| Compound | Symmetry | Case | Functional | Remark | Result |
|---|---|---|---|---|---|
| SrInReO6 | P-31c | - | r2SCAN | - | incompressibility 88 GPa |
| Ga3OsBa (1 1 0) | Pm-3m | - | r2SCAN | - | surface energy per unit area 1.1 J/m² |
| orthorhombic perovskite yttrium orthocobaltite | - | - | r²SCAN+rVV10 | - | density 6.42 g/cc; energy relative to competing phases -25 meV atom⁻¹; cohesive energy per atom 6.25 eV per atom |
| W7MnY16O48 | P1 | - | r2SCAN | the magnetic order is undecided | magnetic moment 0.0 Bohr magnetons per atom |
| RuYSi | P4/nmm | - | r2SCAN | - | magnetic moment 0.0 Bohr magnetons per atom |
| OsNbGe | F-43m | - | r2SCAN | - | formation energy -0.2 eV per atom |
| TaCuAg2Te4 | P-42m | - | r2SCAN | - | density 6.52 g/cc; energy relative to competing phases -3 meV atom⁻¹; cohesive energy per atom 3.63 eV per atom |
| K2ZnTiO4 | Pca21 | (010) surface | r2SCAN | - | surface energy per unit area 0.7 J/m² |
| GaMg2AgS4 | I-42m | - | r2SCAN | - | shear modulus G 21 GPa; E-modulus 57 GPa |
| Ni25Si9 | P-3 | - | r2SCAN | - | shear modulus G 71 GPa; E-modulus 192 GPa |
| lead diselenide | I4/mcm | - | r2SCAN | - | elongation of the Wulff shape 1; ECS flatness 1.25; fractional area of the dominant set of symmetry-equivalent faces on the Wulff polyhedron 70 %; average surface energy γ_avg of the Wulff particle 0.25 J/m²; E_form (5 nm NP) -0.352 eV per atom; Wulff shape sphericity Ψ 0.91 |
| Be2MnSi (2 1 3) | I-4m2 | - | r2SCAN | - | surface energy per unit area 2.3 J/m² |